First-principles data

- Fe₂RhCo₂NiGa₂ (P-4m2): DFT (PBEsol) density 9.316 g cm⁻³, average nearest-neighbor distance 2.470 angstrom, a 4.033 angstrom, c 5.814 angstrom, mean distance between the rhodium site and the 12 closest atoms 2.629 angstrom
- TaW₂AlC₂ (P6₃/mmc): r2SCAN meta-GGA density 13.13 g cm⁻³, average nearest-neighbor distance 2.252 angstrom, a 3.051 angstrom, c 18.81 angstrom, mean distance between the tantalum site and the 6 closest atoms 2.208 angstrom
- Sn₂CSi₅ (Cmm2): r2SCAN meta-GGA density 3.971 g cm⁻³, average nearest-neighbor distance 2.214 angstrom, a 7.617 angstrom, b-axis lattice constant 7.763 angstrom, c 5.513 angstrom, mean distance between the carbon site and the 4 closest atoms 2.151 angstrom
- Cs₂Ge₂Se₅ (P2₁/c): HSE06 hybrid DFT density 3.699 g cm⁻³, average nearest-neighbor distance 2.606 angstrom, a 10.53 angstrom, b-axis lattice constant 10.84 angstrom, c 25.41 angstrom, conventional unit cell angle β 93.87 degrees [measured: Cs2Ge2Se5 (monoclinic): density 4.26 g/cm³ (calculated from X-ray cell)]
- Ti2VS4Te2 (P3m1): r²SCAN+D3(BJ) density 4.508 g cm⁻³, average nearest-neighbor distance 2.528 angstrom, a 3.401 angstrom, c 19.50 angstrom, mean distance between the titanium site and the 6 closest atoms 2.458 angstrom
- CSe₂ (Pa-3): r²SCAN+rVV10 density 3.207 g cm⁻³, average nearest-neighbor distance 1.692 angstrom, a 7.061 angstrom, min. NN distance for C 1.692 angstrom
- elpasolite Cs₂NaYbCl₆, biaxial ε_∥ = -2.4%, (001) plane: HSE06 hybrid DFT density 3.737 g cm⁻³, average nearest-neighbor distance 2.807 angstrom, shortest Cl–neighbor distance in the first coordination shell 2.557 angstrom, longest Cl–X distance (X = first-shell neighbor) 2.863 angstrom, strain along the (001) plane normal 1.513 %
- HfFe₂Al (P4/mmm), P4/mmm-ordered, unlike-pair fraction 33%: DFT (PBEsol) density 9.951 g cm⁻³, average nearest-neighbor distance 2.554 angstrom
- Li2AlGaSe4 (I-4): HSE06 hybrid DFT density 3.802 g cm⁻³, average nearest-neighbor distance 2.436 angstrom, a 5.868 angstrom, c 10.82 angstrom, mean distance between the lithium site and the 4 closest atoms 2.551 angstrom
- W₂CoB₂ (P4/mbm): DFT (PBEsol) density 14.61 g cm⁻³, average nearest-neighbor distance 2.103 angstrom, a 5.632 angstrom, c 3.212 angstrom, mean distance between the cobalt site and the 4 closest atoms 2.264 angstrom
- NdGa₂Sb (P4/mmm): DFT (PBEsol) density 7.788 g cm⁻³, average nearest-neighbor distance 3.118 angstrom, a 4.448 angstrom, c 4.371 angstrom, mean distance between the neodymium site and the 12 closest atoms 3.127 angstrom
- CdSnSTe (P21/m): DFT (PBEsol) density 6.452 g cm⁻³, average nearest-neighbor distance 2.827 angstrom, a 7.131 angstrom, b-axis lattice constant 4.162 angstrom, c 7.202 angstrom, conventional unit cell angle β 109.8 degrees
- HfTa₂AlC₄ (P1): r2SCAN meta-GGA density 11.49 g cm⁻³, average nearest-neighbor distance 2.196 angstrom
- Ga₂Al₅As₇ (R3m): r2SCAN meta-GGA density 4.149 g cm⁻³, average nearest-neighbor distance 2.456 angstrom, a 4.013 angstrom, c 68.77 angstrom, mean distance between the arsenic site and the 4 closest atoms 2.457 angstrom
- BaGaSiF (P4/nmm): r2SCAN meta-GGA density 4.863 g cm⁻³, average nearest-neighbor distance 2.601 angstrom, a 4.216 angstrom, c 9.764 angstrom, mean distance between the gallium site and the 4 closest atoms 2.574 angstrom
- MgZn₃SeTe₃ (R3m): DFT (PBEsol) density 5.130 g cm⁻³, average nearest-neighbor distance 2.577 angstrom, a 4.277 angstrom, c 41.81 angstrom, mean distance between the zinc site and the 4 closest atoms 2.610 angstrom
- Ba₄TiRuO₈ (Cmmm): r2SCAN meta-GGA density 6.356 g cm⁻³, average nearest-neighbor distance 2.200 angstrom, a 5.719 angstrom, b-axis lattice constant 13.21 angstrom, c 5.715 angstrom, mean distance between the barium site and the 9 closest atoms 2.804 angstrom
- SnPbTi₂O₆ (Amm2): r2SCAN meta-GGA density 6.794 g cm⁻³, average nearest-neighbor distance 1.954 angstrom, a 7.749 angstrom, b-axis lattice constant 5.631 angstrom, c 5.799 angstrom, mean distance between the tin site and the 12 closest atoms 2.832 angstrom
- Pd₅Sn₂ (P4/mmm): DFT (PBEsol) density 10.77 g cm⁻³, average nearest-neighbor distance 2.691 angstrom, a 4.031 angstrom, c 7.301 angstrom, mean radius of the first coordination shell around the palladium site 2.792 angstrom
- RbGaAsH (P6₃mc): HSE06 hybrid DFT density 4.133 g cm⁻³, average nearest-neighbor distance 2.128 angstrom, a 4.095 angstrom, c 12.79 angstrom, mean radius of the first coordination shell around the gallium site 1.640 angstrom
- Au6InSn (P-6m2): r2SCAN meta-GGA density 15.67 g cm⁻³, average nearest-neighbor distance 2.940 angstrom, a 5.905 angstrom, c 4.968 angstrom, mean distance between the gold site and the 12 closest atoms 2.982 angstrom
- V₅Ru₄Ni (P4/mmm): r2SCAN meta-GGA density 9.124 g cm⁻³, average nearest-neighbor distance 2.558 angstrom, a 3.024 angstrom, c 14.28 angstrom, mean distance between the nickel site and the 14 closest atoms 2.668 angstrom
- CaInSbSe (R3m): DFT (PBEsol) density 4.199 g cm⁻³, average nearest-neighbor distance 2.755 angstrom, a 4.627 angstrom, c 22.76 angstrom, mean distance between the calcium site and the 4 closest atoms 2.882 angstrom
- PtIrCu₂Al₆ (P3m1): r2SCAN meta-GGA density 7.330 g cm⁻³, average nearest-neighbor distance 2.483 angstrom, a 4.188 angstrom, c 10.09 angstrom, mean distance between the iridium site and the 11 closest atoms 2.623 angstrom
- ScPd₂ (Fd-3m): r2SCAN meta-GGA density 8.276 g cm⁻³
- K2ZnCl4 (C2/m): DFT (PBEsol) density 2.732 g cm⁻³, average nearest-neighbor distance 2.619 angstrom, a 12.87 angstrom, b-axis lattice constant 3.866 angstrom, c 7.883 angstrom, conventional unit cell angle β 117.8 degrees
- FeRhAl₂ (P4/mmm): DFT (PBEsol) density 7.191 g cm⁻³, average nearest-neighbor distance 2.493 angstrom, a 2.903 angstrom, c 5.827 angstrom, mean distance between the rhodium site and the 8 closest atoms 2.569 angstrom
- C₂H₃P (Cmc2₁): HSE06+D3 density 1.119 g cm⁻³, average nearest-neighbor distance 1.227 angstrom, c 9.089 angstrom, mean radius of the first coordination shell around the phosphorus site 1.538 angstrom
- AuGa₂Sb₃As₆ (P3m1): r²SCAN+D3(BJ) density 5.719 g cm⁻³, average nearest-neighbor distance 2.552 angstrom, a 3.915 angstrom, c 25.18 angstrom, mean distance between the gold site and the 4 closest atoms 2.515 angstrom
- MgCd₄S₃Se₂ (C2/m): r2SCAN meta-GGA density 5.782 g cm⁻³, average nearest-neighbor distance 2.711 angstrom, a 12.91 angstrom, b-axis lattice constant 3.888 angstrom, c 9.544 angstrom, conventional unit cell angle β 119.2 degrees
- CaSr2PdO5 (Immm): r2SCAN meta-GGA density 5.133 g cm⁻³, average nearest-neighbor distance 2.185 angstrom, a 3.851 angstrom, b-axis lattice constant 5.750 angstrom, c 11.74 angstrom, mean distance between the calcium site and the 10 closest atoms 2.817 angstrom
- Ag₃PS₄ (P-43m): DFT (PBEsol) density 4.794 g cm⁻³, average nearest-neighbor distance 2.237 angstrom, a 5.510 angstrom, mean distance between the silver site and the 4 closest atoms 2.506 angstrom